We ran DD-PBE0 on HSE06 geometries on Sn_As in gallium(III) arsenide (charge 0, spin 1/2, about C1 symmetry, nucleus: As with 4 Ga at 2.44 to 2.46 Å, 4.06 Å from the atom with the most spin) (remark: probably depends on the cell's size; sensitive to the k-mesh) and found that its CQ(⁷⁵As) is 12.8 MHz and its Voronoi spin population of the atom is 0.042 electrons.